Calculated properties

r2SCAN predicts that Nb2 Ni3 Pt4 in C2/m has a perceptual lightness L* of 81, a redness (a*) of 0.00, a CIELAB yellow-blue coordinate b* of -1 and a C* of 1.
r2SCAN gives Cu1 Ga1 Zn1 in Pnma a perceptual lightness L* of 84, a redness (a*) of 4, a CIELAB yellow-blue coordinate b* of -1 and a C* of 4.
r2SCAN gives AlB2-type ThAl2 a perceptual lightness L* of 80, a redness (a*) of 3, a CIELAB yellow-blue coordinate b* of -3 and a C* of 4.
r2SCAN+rVV10 predicts that Cu5SeS2 in I4/mmm has a perceptual lightness L* of 65, a redness (a*) of 0.00, a CIELAB yellow-blue coordinate b* of -6 and a C* of 6.
r2SCAN+rVV10 predicts that Ba1 Cu1 Ni1 Sr1 in R3m has a perceptual lightness L* of 76, a redness (a*) of -2, a CIELAB yellow-blue coordinate b* of 2 and a C* of 3.
r2SCAN+rVV10 predicts that Br1 Se1 Ta1 in C2/m has a perceptual lightness L* of 56, a redness (a*) of 3, a CIELAB yellow-blue coordinate b* of 1 and a C* of 3.
r2SCAN gives ordered ZrGe0.25Si0.75 in Pm a perceptual lightness L* of 74, a redness (a*) of 3, a CIELAB yellow-blue coordinate b* of 4 and a C* of 5.
r2SCAN gives C3 Ti5 Zn2 in R-3m a perceptual lightness L* of 69, a redness (a*) of 4, a CIELAB yellow-blue coordinate b* of -9 and a C* of 10.
r2SCAN predicts that As2 Cu2 O4 Te2 Y1 in C2/m has a perceptual lightness L* of 64, a redness (a*) of -4, a CIELAB yellow-blue coordinate b* of -3 and a C* of 5.
r2SCAN+rVV10 predicts that PaHICl in R3m has a perceptual lightness L* of 39, a redness (a*) of -2, a CIELAB yellow-blue coordinate b* of -9 and a C* of 9.
r2SCAN gives Mg4 Pd1 Pt3 in R-3m a perceptual lightness L* of 84, a redness (a*) of 3, a CIELAB yellow-blue coordinate b* of 1 and a C* of 3.
r2SCAN predicts that Al3 Sr1 Zn1 in I4mm has a perceptual lightness L* of 80, a redness (a*) of 3, a CIELAB yellow-blue coordinate b* of -2 and a C* of 4.